compound; symmetry; functional; remark; energy of mixing from Ba4Zn3Al and Ba4Ag3Al in the Pmm2 structure [meV/atom]
Ba4Zn2AgAl; Pmm2; PET-OMat-S (machine-learned potential); doubtful: the cell and its end members may not have kept one structure; 3.240